HfCoNiIn [I-4m2] | BEEF-vdW (remark: doubtful) | average volume per atom: 15.6 Å3/atom
AsOYZn [R$\bar{3}$m] | PBEsol on HSE06 bands with spin–orbit coupling | directionally averaged electron mobility at 300 K: 158.6 cm²/Vs | basal-plane component of the electron mobility tensor at 300 K: 132.5 cm²/Vs | electron mobility (∥ c, 300 K): 210.6 cm²/Vs | 300 K hole mobility μ$_p$, avg. over crystal directions: 131.7 cm²/Vs | μ$_h$,ab (300 K): 183.8 cm²/Vs | out-of-plane (c-axis) hole mobility at 300 K: 27.53 cm²/Vs